DFT results

MgAl2Se2S2 in C2
functional: mTASK
harmonic average of the effective mass of holes over crystal directions: 1.397 m_0

Pb3Sn2HgS6 in C2/m
functional: DFT (r2SCAN)
harmonic average of the effective mass of holes over crystal directions: 0.163 m_0

Mg3WN4 in C2/m
functional: DFT (r2SCAN)
harmonic average of the effective mass of holes over crystal directions: 0.789 m_0

Ba2SrUO6 in Fm-3m
functional: mTASK
remark: doubtful
harmonic average of the effective mass of holes over crystal directions: 1.374 m_0